Computed values

H3PO4-mediated Si–Ge bond hydrolysis in SiH2(OH)–GeH3 (SiGe cluster model) in water (3 further explicit waters, etchant at 1 mol/L, direct path with no adduct) was studied in LC-ωPBE-D3(BJ)/SMD//B3LYP-D4 (remark: this method missed its lab check; the change with temperature is unreliable; ωB97M-V's barriers for Ge and SiGe are far above those from measured etch rates), where its log10 of the pseudo-first-order Eyring rate constant per bond in s⁻¹ at 80 °C and 1 mol/L etchant equals -5.6 and its log10 of the pseudo-first-order Eyring rate constant per bond in s⁻¹ at 160 °C and 1 mol/L etchant equals -3.9.

Within r2SCAN meta-GGA, an O atom (bonded to 3 In; 1.64 Å from the defect) at interstitial H (charge -1; as a hydroxyl; nearest metals Zn at 2.4 Å, Zn at 2.5 Å, In at 2.7 Å, In at 2.9 Å and In at 3.0 Å) in amorphous oxide with a metal composition of In:Ga:Zn = 2:1:2 (remark: such values missed their lab check; a learned potential made the glass; it may ionize in a larger cell; metals trap two of the electrons, and in HSE06 such forms are almost never as stable as charge +1; includes a lasting rearrangement of the glass) is found to have a ¹⁷O quadrupolar coupling constant C_Q of 3.69 MHz and a η_Q of 0.43.

Within RPBE//rev-vdW-DF2, the reaction SiCl4* → SiCl3* + Cl* on Si-terminated Mo3Si(110) precovered with 5.9 Si per nm² (1.35 nm² cell) (remark: the reactant is unbound in this method, so this means little) is found to have an activation energy from the adsorbed reactant of 1.43 eV.

an extra Au atom in amorphous Ti37Al27C36 (relaxed from the largest voids, mean over sites) was studied in PBEsol on r²SCAN geometries (remark: the same calculation in r2SCAN missed its lab check; a learned potential made the glass; an estimate, as the glass settled further at some sites; single hops understate the barrier to diffusion), where its E_sol(TS) of the lowest-barrier hop, ref. bulk Au equals 0.45 eV.

The rearranged defect that began as C on Ca's site in CaSi2 (R-3m) was studied in r²SCAN + defect scattering theory (remark: not checked against measurements; a host atom left its site as it relaxed), where its orientationally averaged specific residual resistivity (dilute limit) equals 122 μΩ cm per at.%, its a-axis residual resistivity per atomic percent in the dilute limit equals 98.6 μΩ cm per at.% and its out-of-plane (c-axis) residual resistivity per at.%, dilute limit equals 169 μΩ cm per at.%.

gaseous MoH2F (name: fluorodihydridomolybdenum) was studied in binary-encounter-Bethe (BEB) theory on G0W0 levels//ωB97X-D3(BJ) (remark: not checked against measurements), where its electron-impact TICS at 70 eV equals 7.63 Å², its electron-impact TICS at 100 eV equals 7.53 Å², its electron-impact TICS at 200 eV equals 6.18 Å², its electron-impact TICS at 500 eV equals 3.76 Å² and its electron-impact TICS at 1000 eV equals 2.32 Å².

the first transition state for hydrolysis of the Si-O bond of the SiO2 cluster model Si(OH)F2-OSiH3 in aqueous solution (4 further explicit waters, in pure water, associative path; at this point: Si-O forms) was studied in ωB97M-V/SMD//B3LYP-D4, where its Wiberg bond index of the Si–O bond to the leaving group equals 0.72, its partial charge on the central Si from IAO population analysis equals 2.00 e, its net atomic charge of the leaving O from IAO population analysis equals -1.02 e and its Si-O Wiberg bond order (forming bond) equals 0.25.

Copper on the silicon site (Cu_Si) in 4H-CSi (No. 186) (4H polytype, hexagonal (h) Si site, charge -2, 1 unpaired electron, no free-carrier scattering, 1e20 defects/cm³, averaged over directions) was studied in r²SCAN + T-matrix and Boltzmann transport (remark: this method missed its lab check on dopants that give free carriers; the defect's scattering is probably a little low; leaves out scattering by the defect's spin or reorientation; rough, as its electronic state depends on the k-points; sensitive to a small gap between the defect's levels), where its relative decrease in lattice thermal conductivity κ_L at 300 K equals 63 % and its additional thermal resistivity at 300 K equals 4.0 m K/kW.

an extra Sn atom in amorphous Ru72B28 (relaxed from the largest voids, mean over sites) was studied in r2SCAN meta-GGA (remark: a learned potential made the glass), where its net atomic charge of Sn at its resting site from Bader analysis equals 0.71 e, its Bader volume of Sn at its equilibrium site equals 14.8 Å³, its atomic magnetic moment of Sn at a local energy minimum equals 0 Bohr magnetons and its nearest-neighbour distance from Sn at its equilibrium position equals 2.54 Å.

Si2H6* → 2 SiH3* on Si-terminated tetragonal MoSi2(112) with 8.1 Cl/nm² preadsorbed (1.24 nm² cell) was studied in rev-vdW-DF2 (remark: not checked against measurements; the surface itself rearranges; the layer rearranges into a higher form than its reference, and a lower one may exist; the layer has a lower arrangement that the search missed; may include a further rebuilding of the surface), where its energy change of the surface reaction, each species adsorbed on its own equals 0.66 eV.

Tin on the lanthanum site (Sn_La) in hexagonal La2O3 (charge 0, spin 1/2, about C3v symmetry, nucleus: La with 7 O at 2.35 to 2.78 Å, 6.43 Å from the atom with the most spin) was studied in r²SCAN on HSE06 geometries (remark: this charge is never the stable one), where its integrated spin magnetization in the atom's Voronoi volume equals 0.001 electrons.

Within r²SCAN-D4//ωB97X-D3(BJ), the gas-phase dissociative ionization e⁻ + MnCp(CO)2(NCMe) → MnCp(CO)2 + MeCN⁺ + 2 e⁻ (NCMe: acetonitrile) (remark: not checked against measurements; the double hybrid and the other functionals disagree; a ground state's spin is unsure) is found to have a minimum energy thermochemically required for the reaction at 0 K of 13.08 eV.

the dissociation step *CC(CF3)O → *CF3CO + *C on the (100) facet of Ir was studied in harmonic transition-state theory on RPBE//rev-vdW-DF2, where its log10 k_f(200 °C) in s⁻¹ equals 4.5, its log10 k_f(300 °C) in s⁻¹ equals 6.0, its log10 k_f(400 °C) in s⁻¹ equals 7.0 and its log10 of the backward rate constant in site⁻¹ s⁻¹ at 300 °C and unit coverages equals -0.6.

Within HSE06 hybrid DFT, a Ge dangling bond (backed by two Ge and one Si) with added SH near the interface of SiO2 on relaxed Si0.25Ge0.75(001) (0.5 Å into the Si0.25Ge0.75 from interface 2) (remark: one site in one model; the site was built around H, so may be tight; a lower structure may be missing; its depth differs with its charge; not checked against measurements) is found to have a binding energy with respect to a gas-phase SH radical, positive when bound, with charge q = 0 before and after of 2.36 eV, a SH removal energy to a free SH radical with E_F at the Si0.25Ge0.75 valence-band maximum of 2.36 eV, an energy to remove the bound SH as a free radical, with E_F at mid-gap of Si0.25Ge0.75 of 1.95 eV and an E_b(SH) relative to the isolated SH radical, E_b > 0 if bound, E_F = E_C of Si0.25Ge0.75 of 1.54 eV.

Calcium on the aluminum site complexed with a missing nitrogen atom (Ca_Al–V_N) in AlN (aluminum nitride) (charge +2) was studied in r2SCAN meta-GGA, where its avg. Bader charge (2 N sites, 3.5 Å from defect center) equals -2.40 e and its q_Bader(N) for one atom 5.0 Å from the defect center equals -2.44 e.

Within ωB97M-V//r²SCAN+rVV10, the etch reaction CdF2(s) + 2 CH3OH(g) → Cd(OCH3)2(g) + 2 HF(g) of crystalline CdF2 (Fm-3m) (remark: only r2SCAN+rVV10 has a lab check's verdict) is found to have an overall reaction energy per atom removed of 4.11 eV.